Calculated properties

Calculations on Cu adatom on Co(2 ML)/Cu(100), pseudomorphic with transition-state theory on r²SCAN+rVV10 with PBEsol's prefactor (remark: not checked against measurements; the added element's arrangement is assumed; the prefactor is assumed, and may be tenfold off) yield a rate constant k_ex(25 °C) per path for exchange with a surface atom of 1.5e-10 s⁻¹, a rate constant k_ex(100 °C) per path for exchange with a surface atom of 4.6e-06 s⁻¹, a rate constant k_ex(250 °C) per path for exchange with a surface atom of 0.60 s⁻¹ and a rate constant k_ex(400 °C) per path for exchange with a surface atom of 410 s⁻¹.